[r2SCAN] monoclinic Ra2Ba3SrSe6 (Cm): hole effective mass (harmonic mean over directions) = 0.524 m0, max. Γ phonon freq. (computed cell) = 159.8 cm-1, mixing energy relative to RaSr2Se3 and RaBa2Se3 in the P-3m1 structure = 5.594 meV atom⁻¹